Simulation summary

## clean AlN(10$\bar{1}$0), surface Al atom (bonded to 3 N, and to N of the adsorbate; 0.1 Å above the adsorbate-free surface's top heavy atom; one of 2 alike) beside intact adsorbed Hf(NMe2)4, coverage 0.59 per nm²
PBEsol ΔSCF on r²SCAN+rVV10 geometries results
remark: its lab check passed, but had no case like this; partly dissociated, with a bond stretched by over 18%
Al 2p3/2 core-level shift with respect to the substrate line: -0.13 eV